Simulation summary

A surface Hf atom (bonded to 6 O, and to Br of the adsorbate; 3.1 Å below the adsorbate-free surface's top heavy atom) beside intact adsorbed HfBr4 on a-HfO2 with OH coverage of 6.7 nm⁻² (adsorbate coverage of 0.84 per nm²) was studied in r2SCAN+rVV10 (remark: one small patch, and a learned potential made the glass), where its Hf-O bond length (min) equals 2.04 Å, its largest bond length d(Hf–O) equals 2.22 Å and its substrate–adsorbate bond distance d(Hf–Br) equals 2.97 Å.